DFT results

low-cristobalite SiO₂(101) (single-silanol coverage: 4.9 nm⁻²), band of the bend of OH bonded to Mg and Si (the higher in wavenumber of 2 such; one mode per cell) at the reacting site after the step Mg-O-H* + HfCl4 → Mg-O-HfCl3* + HCl (earlier: MgCp2 binds at O-H and loses Cp as CpH, then H2O replaces the grafted group's Cp with OH, releasing CpH), 1.6 nm² per periodic cell by r2SCAN+rVV10 (remark: such values missed their lab check in r2SCAN+rVV10; the product may have lower forms) -> harmonic wavenumber 1046 cm-1
OH-terminated Si(111) (one OH per surface Si atom), band of the rock of CH3 bonded to Si (mixed with the antisymmetric Si-C stretch of CH3 bonded to Si; the 2nd highest in wavenumber of 3 such; 2 modes per cell) at the reacting site after the step O-H* + SiMe3(NMe2) → O-SiMe3* + HNMe2, 1.2 nm² per periodic cell by rev-vdW-DF2 (remark: an idealized termination; the product may have lower forms) -> harmonic wavenumber (intensity-weighted mean) 745 cm-1
AlN(10-10), with one OH on each top Al and one H on each top N, band of the antisymmetric Al-N stretch of NH bonded to three Al (one mode per cell) at the reacting site after the step O-H* + HfCl4 → O-HfCl3* + HCl, 0.9 nm² cell by rev-vdW-DF2 (remark: the product may have lower forms) -> harmonic wavenumber 675 cm-1
bare ruthenium (0001) substrate, band of the C-H stretch of CH3 bonded to N (the 4th highest in wavenumber of 7 such; 5 modes per cell) at the reacting site after the step Ta(NMe2)5 → Ta(NMe2)4* + NMe2*, 1.0 nm² per periodic cell by r2SCAN+rVV10 (remark: such values missed their lab check in r2SCAN+rVV10; the product may have lower forms) -> harmonic wavenumber (intensity-weighted mean) 2964 cm-1, anharmonic wavenumber (Morse estimate) 2826 cm-1, harmonic wavenumber with D in place of H 2175 cm-1
bare molybdenum (110) substrate, band of the bend of CH bonded to two C and Ru (the 2nd highest in wavenumber of 6 such; one mode per cell) at the reacting site after the step RuCp2 → Ru(C5H5)* + C5H5*, 1.1 nm² per periodic cell by r2SCAN+rVV10 (remark: such values missed their lab check in r2SCAN+rVV10; the product may have lower forms) -> harmonic wavenumber 1278 cm-1, harmonic wavenumber with D in place of H 1001 cm-1
cubic Y2O3 (space group Ia-3), Si on Y's site next to interstitial O, charge +1, C1 symmetry, local vibrational mode: the 3rd highest of 5 by r²SCAN (remark: its lab check passed, but had no case like this) -> harmonic wavenumber 865 cm-1, harmonic wavenumber (³⁰Si in place of ²⁸Si at the defect's Si) 855 cm-1, harmonic wavenumber (¹⁸O in place of ¹⁶O at the defect's O) 861 cm-1, harmonic wavenumber (¹⁸O in place of ¹⁶O at an O 1.65 Å from the defect's Si) 850 cm-1
m-HfO₂, tantalum on the hafnium site neighboring the hydrogen interstitial, charge -1, C1 symmetry, local vibrational mode: the 3rd highest of 3 by PBEsol at r2SCAN's lattice -> harmonic wavenumber 967 cm-1
clean 2×1-reconstructed Si₀.₅Ge₀.₅(001) surface, band of the scissor of BH2 bonded to Si (one mode per cell) at the reacting site after the step BH3(g) → BH2* + H* (at the two atoms of one dimer (bare Si and bare Si)), 2.5 nm² per periodic cell by r2SCAN+rVV10 (remark: the product may have lower forms) -> harmonic wavenumber 1099 cm-1, harmonic wavenumber with D in place of H 846 cm-1